Relaxed structures from a DFT study of atomic I adsorbed on Si-terminated NbSi2(10-12) precovered with 7.8 F per nm²

They can include metastable forms and reference structures, such as a clean host or a free molecule. Learned potentials proposed many of the starting structures, and made any amorphous part.

A slab (F12INb27Si60), relaxed in rev-vdW-DF2 with the first 45 atoms held:
100
Lattice="14.3393 0 0 -4.658 10.7008 0 0 0 22.5" pbc="T T F"
Si 10.837 1.617 6
Si 6.56 2.243 6.037
Si -0.275 5.184 6
Si 9.787 5.81 6.037
Si 2.952 8.751 6
Si -1.325 9.377 6.037
Si 13.782 0.504 6.487
Si 2.67 4.071 6.487
Si 5.897 7.638 6.487
Nb 8.364 0.541 6.881
Si 4.105 1.081 6.863
Nb 11.592 4.108 6.881
Si 7.332 4.648 6.863
Nb 0.479 7.674 6.881
Si 10.559 8.215 6.863
Nb 0.284 2.986 7.313
Nb 3.511 6.553 7.313
Nb 6.738 10.12 7.313
Nb 1.702 0.082 7.744
Nb 4.929 3.648 7.744
Nb 8.156 7.215 7.744
Si 9.119 3.031 7.763
Si -1.993 6.598 7.763
Si 1.234 10.165 7.763
Si 12.238 1.901 8.138
Si 1.126 5.468 8.138
Si 4.353 9.035 8.138
Si 6.803 2.023 8.588
Si 2.526 2.649 8.626
Si 10.03 5.59 8.588
Si 5.753 6.216 8.626
Si -1.082 9.157 8.588
Si 8.981 9.783 8.626
Si 9.748 0.911 9.076
Si -1.364 4.478 9.076
Si 1.863 8.045 9.076
Nb 4.331 0.947 9.47
Si 0.071 1.487 9.451
Nb 7.558 4.514 9.47
Si 3.298 5.054 9.451
Nb 10.785 8.081 9.47
Si 6.525 8.621 9.451
Nb 10.589 3.393 9.901
Nb -0.523 6.96 9.901
Nb 2.704 10.526 9.901
Nb 12.007 0.488 10.296
Si 5.097 3.439 10.331
Nb 0.905 4.061 10.312
Si 8.324 6.999 10.33
Nb 4.132 7.632 10.309
Si -2.797 10.566 10.312
Si 8.221 2.287 10.697
Si 11.452 5.858 10.703
Si 0.34 9.419 10.7
Si 12.819 3.042 11.229
Si 1.699 6.622 11.232
Si 4.922 10.188 11.23
Si 2.704 2.456 11.321
Si 5.943 6.011 11.262
Si 9.189 9.581 11.256
Si 8.966 4.909 11.739
Si 5.711 1.343 11.752
Si -2.203 8.504 11.764
Nb 0.295 1.361 11.976
Nb 3.528 4.977 11.96
Nb 6.753 8.542 11.964
Si 10.418 1.862 12.093
Si -0.703 5.431 12.095
Si 2.512 9.013 12.106
Nb 3.37 0.199 12.359
Nb 6.597 3.785 12.419
Nb 9.81 7.353 12.421
Nb 7.951 0.826 12.843
Nb 11.2 4.377 12.85
Nb 0.07 7.957 12.839
Si 12.047 0.31 12.956
Si 0.934 3.873 12.969
Si 4.155 7.46 12.967
Si 7.46 6.389 13.149
Si 4.238 2.837 13.228
Si -3.609 10.039 13.352
Si 8.877 3.116 13.471
Si -2.244 6.69 13.473
Si 0.96 10.267 13.499
Si 13.461 1.916 14.11
Si 2.331 5.508 14.097
Si 5.542 9.092 14.094
F 9.889 8.902 14.294
F 1.287 6.803 14.444
F 12.43 3.223 14.455
F -2.401 10.328 14.511
F 4.51 10.387 14.458
F 6.521 0.39 14.687
F 9.784 3.886 14.689
F -1.368 7.496 14.687
F 3.918 2.405 14.772
I 6.533 5.051 15.146
F -0.508 1.55 15.627
F 2.735 5.177 15.613
F 5.966 8.746 15.604

A slab (F12INb27Si60), relaxed in rev-vdW-DF2 with the first 45 atoms held:
100
Lattice="14.3393 0 0 -4.658 10.7008 0 0 0 22.5" pbc="T T F"
Si 10.837 1.617 6
Si 6.56 2.243 6.037
Si -0.275 5.184 6
Si 9.787 5.81 6.037
Si 2.952 8.751 6
Si -1.325 9.377 6.037
Si 13.782 0.504 6.487
Si 2.67 4.071 6.487
Si 5.897 7.638 6.487
Nb 8.364 0.541 6.881
Si 4.105 1.081 6.863
Nb 11.592 4.108 6.881
Si 7.332 4.648 6.863
Nb 0.479 7.674 6.881
Si 10.559 8.215 6.863
Nb 0.284 2.986 7.313
Nb 3.511 6.553 7.313
Nb 6.738 10.12 7.313
Nb 1.702 0.082 7.744
Nb 4.929 3.648 7.744
Nb 8.156 7.215 7.744
Si 9.119 3.031 7.763
Si -1.993 6.598 7.763
Si 1.234 10.165 7.763
Si 12.238 1.901 8.138
Si 1.126 5.468 8.138
Si 4.353 9.035 8.138
Si 6.803 2.023 8.588
Si 2.526 2.649 8.626
Si 10.03 5.59 8.588
Si 5.753 6.216 8.626
Si -1.082 9.157 8.588
Si 8.981 9.783 8.626
Si 9.748 0.911 9.076
Si -1.364 4.478 9.076
Si 1.863 8.045 9.076
Nb 4.331 0.947 9.47
Si 0.071 1.487 9.451
Nb 7.558 4.514 9.47
Si 3.298 5.054 9.451
Nb 10.785 8.081 9.47
Si 6.525 8.621 9.451
Nb 10.589 3.393 9.901
Nb -0.523 6.96 9.901
Nb 2.704 10.526 9.901
Nb 12.021 0.495 10.309
Si 5.106 3.431 10.32
Nb 0.905 4.065 10.306
Si 8.31 7.003 10.312
Nb 4.135 7.631 10.319
Si -2.783 10.568 10.326
Si 8.227 2.269 10.691
Si 11.45 5.851 10.692
Si 0.338 9.429 10.699
Si 2.716 2.429 11.235
Si 12.815 3.058 11.236
Si 1.706 6.623 11.221
Si 5.941 6.013 11.338
Si 9.179 9.605 11.293
Si 4.93 10.194 11.253
Si 5.712 1.329 11.737
Si 8.947 4.941 11.735
Si -2.173 8.481 11.725
Nb 0.316 1.415 11.967
Nb 3.524 4.966 11.98
Nb 6.779 8.548 11.977
Si 10.468 1.871 12.107
Si -0.725 5.448 12.091
Si 2.503 9.011 12.114
Nb 3.388 0.189 12.389
Nb 6.58 3.725 12.414
Nb 9.804 7.351 12.353
Nb 7.952 0.896 12.845
Nb 11.21 4.411 12.85
Nb 0.054 7.958 12.803
Si 12.081 0.323 12.982
Si 0.922 3.905 12.96
Si 4.157 7.459 12.974
Si 4.196 2.801 13.123
Si 7.477 6.419 13.242
Si -3.629 9.982 13.191
Si 8.934 3.174 13.394
Si -2.274 6.729 13.488
Si 1.058 10.225 13.644
Si 13.471 1.979 14.103
Si 2.303 5.532 14.101
Si 5.527 9.11 14.101
F 3.563 1.848 14.359
F 1.271 6.834 14.439
F 12.425 3.268 14.461
F 4.489 10.403 14.46
F 10.253 9.291 14.614
F 9.749 3.907 14.677
F -1.379 7.565 14.667
F 7.194 6.003 14.793
I 6.715 2.471 15.145
F 1.169 10.095 15.271
F -0.451 1.633 15.61
F 2.708 5.18 15.61
F 5.946 8.771 15.608

A slab (F12INb27Si60), relaxed in rev-vdW-DF2 with the first 45 atoms held:
100
Lattice="14.3393 0 0 -4.658 10.7008 0 0 0 22.5" pbc="T T F"
Si 10.837 1.617 6
Si 6.56 2.243 6.037
Si -0.275 5.184 6
Si 9.787 5.81 6.037
Si 2.952 8.751 6
Si -1.325 9.377 6.037
Si 13.782 0.504 6.487
Si 2.67 4.071 6.487
Si 5.897 7.638 6.487
Nb 8.364 0.541 6.881
Si 4.105 1.081 6.863
Nb 11.592 4.108 6.881
Si 7.332 4.648 6.863
Nb 0.479 7.674 6.881
Si 10.559 8.215 6.863
Nb 0.284 2.986 7.313
Nb 3.511 6.553 7.313
Nb 6.738 10.12 7.313
Nb 1.702 0.082 7.744
Nb 4.929 3.648 7.744
Nb 8.156 7.215 7.744
Si 9.119 3.031 7.763
Si -1.993 6.598 7.763
Si 1.234 10.165 7.763
Si 12.238 1.901 8.138
Si 1.126 5.468 8.138
Si 4.353 9.035 8.138
Si 6.803 2.023 8.588
Si 2.526 2.649 8.626
Si 10.03 5.59 8.588
Si 5.753 6.216 8.626
Si -1.082 9.157 8.588
Si 8.981 9.783 8.626
Si 9.748 0.911 9.076
Si -1.364 4.478 9.076
Si 1.863 8.045 9.076
Nb 4.331 0.947 9.47
Si 0.071 1.487 9.451
Nb 7.558 4.514 9.47
Si 3.298 5.054 9.451
Nb 10.785 8.081 9.47
Si 6.525 8.621 9.451
Nb 10.589 3.393 9.901
Nb -0.523 6.96 9.901
Nb 2.704 10.526 9.901
Nb 12.015 0.501 10.306
Si 5.09 3.434 10.309
Nb 0.898 4.056 10.296
Si 8.317 6.996 10.318
Nb 4.134 7.626 10.311
Si -2.78 10.571 10.327
Si 8.229 2.284 10.699
Si 11.448 5.856 10.7
Si 0.34 9.422 10.708
Si 12.806 3.056 11.234
Si 1.705 6.61 11.243
Si 9.17 9.591 11.245
Si 4.931 10.186 11.231
Si 2.737 2.446 11.256
Si 5.937 6.026 11.325
Si 8.94 4.912 11.747
Si 5.686 1.377 11.759
Si -2.161 8.495 11.758
Nb 0.305 1.416 11.966
Nb 3.529 4.925 11.974
Nb 6.774 8.544 11.966
Si 10.403 1.886 12.102
Si -0.698 5.438 12.113
Si 2.548 8.998 12.096
Nb 3.352 0.221 12.424
Nb 6.601 3.766 12.357
Nb 9.81 7.358 12.362
Nb 7.964 0.825 12.838
Nb 11.174 4.395 12.842
Nb 0.076 7.976 12.872
Si 12.041 0.326 12.963
Si 0.934 3.888 12.955
Si 4.182 7.432 12.967
Si -3.695 9.958 13.146
Si 7.475 6.405 13.229
Si 4.283 2.901 13.349
Si 1.01 10.266 13.445
Si 8.848 3.134 13.5
Si -2.256 6.703 13.487
Si 13.425 1.953 14.094
Si 2.397 5.448 14.123
Si 5.565 9.075 14.1
F 3.448 1.758 14.293
F 9.992 9.079 14.412
F 4.521 10.37 14.444
F 5.487 3.193 14.509
F 12.398 3.252 14.459
F 1.411 6.773 14.459
F 6.509 0.347 14.692
F 9.751 3.959 14.684
F 7.167 5.952 14.767
I -1.338 7.962 15.519
F -0.49 1.598 15.6
F 2.756 5.054 15.636
F 5.97 8.744 15.614

A slab (F12INb27Si60), relaxed in rev-vdW-DF2 with the first 45 atoms held:
100
Lattice="14.3393 0 0 -4.658 10.7008 0 0 0 22.5" pbc="T T F"
Si 10.837 1.617 6
Si 6.56 2.243 6.037
Si -0.275 5.184 6
Si 9.787 5.81 6.037
Si 2.952 8.751 6
Si -1.325 9.377 6.037
Si 13.782 0.504 6.487
Si 2.67 4.071 6.487
Si 5.897 7.638 6.487
Nb 8.364 0.541 6.881
Si 4.105 1.081 6.863
Nb 11.592 4.108 6.881
Si 7.332 4.648 6.863
Nb 0.479 7.674 6.881
Si 10.559 8.215 6.863
Nb 0.284 2.986 7.313
Nb 3.511 6.553 7.313
Nb 6.738 10.12 7.313
Nb 1.702 0.082 7.744
Nb 4.929 3.648 7.744
Nb 8.156 7.215 7.744
Si 9.119 3.031 7.763
Si -1.993 6.598 7.763
Si 1.234 10.165 7.763
Si 12.238 1.901 8.138
Si 1.126 5.468 8.138
Si 4.353 9.035 8.138
Si 6.803 2.023 8.588
Si 2.526 2.649 8.626
Si 10.03 5.59 8.588
Si 5.753 6.216 8.626
Si -1.082 9.157 8.588
Si 8.981 9.783 8.626
Si 9.748 0.911 9.076
Si -1.364 4.478 9.076
Si 1.863 8.045 9.076
Nb 4.331 0.947 9.47
Si 0.071 1.487 9.451
Nb 7.558 4.514 9.47
Si 3.298 5.054 9.451
Nb 10.785 8.081 9.47
Si 6.525 8.621 9.451
Nb 10.589 3.393 9.901
Nb -0.523 6.96 9.901
Nb 2.704 10.526 9.901
Nb 12.022 0.49 10.313
Si 5.09 3.435 10.312
Nb 0.899 4.056 10.296
Si 8.332 7.013 10.332
Nb 4.13 7.629 10.311
Si -2.793 10.576 10.328
Si 8.225 2.295 10.704
Si 11.443 5.835 10.692
Si 0.336 9.427 10.697
Si 2.742 2.45 11.242
Si 12.817 3.062 11.246
Si 1.712 6.619 11.228
Si 4.925 10.188 11.238
Si 5.925 6.014 11.292
Si 9.185 9.57 11.33
Si 8.919 4.906 11.704
Si -2.173 8.511 11.743
Si 5.687 1.371 11.765
Nb 0.313 1.41 11.964
Nb 3.518 4.93 11.975
Nb 6.765 8.544 11.968
Si 10.429 1.849 12.079
Si -0.65 5.424 12.108
Si 2.53 9.011 12.084
Nb 3.353 0.227 12.413
Nb 6.608 3.757 12.364
Nb 9.79 7.28 12.457
Nb 11.165 4.437 12.845
Nb 0.101 7.966 12.845
Nb 7.964 0.835 12.86
Si 12.069 0.33 12.973
Si 0.968 3.886 12.962
Si 4.165 7.451 12.967
Si 7.37 6.38 13.227
Si -3.653 9.999 13.254
Si 4.274 2.902 13.35
Si -2.178 6.726 13.389
Si 8.912 3.163 13.462
Si 0.975 10.269 13.475
Si 13.458 1.996 14.095
Si 2.378 5.531 14.109
Si 5.566 9.09 14.104
F 3.425 1.776 14.294
F 5.493 3.172 14.498
F 12.386 3.261 14.459
F 1.325 6.821 14.453
F 4.522 10.388 14.453
F 6.533 0.368 14.679
F 6.743 5.988 14.691
F -1.371 7.437 14.687
F -4.012 9.521 14.775
I 9.908 5.879 15.156
F -0.466 1.66 15.604
F 2.749 5.169 15.625
F 5.973 8.768 15.618
